{"compound": "monoclinic CsRbNa2Cd2O4", "space_group": "C2, No. 5", "method": "DFT (LDA)", "remark": "doubtful: it includes the strain energy of another functional's geometry", "excess enthalpy over a mechanical mixture of C2/c RbNaCdO2 and C2/c CsNaCdO2 [meV/atom]": 3.684}